Calculated properties

r2SCAN-D4//ωB97X-D3(BJ) run on gas-phase dissociative electron attachment e⁻ + iPrCpH → C8H11 (SMILES C[C](C)C1=CC=CC1) + H⁻, parent molecule: 1-isopropylcyclopentadiene (remark: not checked against measurements) finished: thermodynamic threshold (T = 0 K) = 2.22 eV